Calculated properties

| Compound | System | Functional | Remark | A_iso(¹⁷O) [MHz] | Principal ¹⁷O hyperfine coupling constant of smallest magnitude [MHz] | Principal ¹⁷O hyperfine coupling constant of intermediate magnitude [MHz] | Principal value of A(¹⁷O) with the largest magnitude [MHz] |
|---|---|---|---|---|---|---|---|
| InGaZnO4 with an amorphous structure | O atom (neighbours Ga at 1.84 Å (which has 4 O), Ga at 1.87 Å (3 O), Zn at 1.94 Å (5 O); 3.18 Å from the defect) at an O vacancy holding one H (charge 0; as H on metal; the missing O was bonded to 1 Ga and 3 Zn; nearest metals Zn at 1.7 Å, Zn at 1.9 Å, Ga at 2.1 Å, Zn at 2.2 Å and In at 3.4 Å) | r2SCAN | not checked against measurements; a learned potential made the glass; it may ionize in a larger cell; this form is never the stable one in HSE06 | -40.0 | -27.6 | -27.8 | -64.5 |